Calculated properties

aqueous [WO(C6H6O7)(OH)(H2O)] (distorted octahedral, doublet, ligand bound by 1 alcohol OH and 2 carboxyl O, protonated at carboxyl O and coordinated alcohol O; ligand, in any protonation state: citrate) was studied in ωB97M-V/SMD//B3LYP-D4 with no outer waters, where its W spin population equals 0.95.